* monoclinic Ni$_{2}$Fe$_{5}$ in C2/m, -1.2% biaxial strain parallel to (001): GGA-PBE longest distance from Fe to its first shell of neighbours 3.075 Å, strain normal to the (001) plane 0.803 %